Computed values

diniobium carbide (P-3m1) | WC | computed band gap 0.00 eV [lab value: NbC0.5 (alloy, orthorhombic): band gap 0 eV (a metal, no gap)]
In₇SnPb (P312) | OFR2 | computed band gap 0.00 eV
PbInN (P4/nmm) | GGA-PBEsol | computed band gap 0.00 eV
ScAuO₂ (P6₃/mmc), +1% biaxial strain in the (0001) plane, other dimensions held | HSE | computed band gap 3.06 eV
In₃BP₄ (Pmm2), on the lattice of Ga3BP4 | HISS+SOC | computed band gap 0.97 eV
LiAgS (F-43m) | DFT-LDA | computed band gap 0.25 eV
K₃Na₆As₂P (Immm), +3% biaxial strain in the (010) plane | DFT-LDA | computed band gap 0.27 eV
InB₄P₄Sb (I-4) | HSE | computed band gap 1.70 eV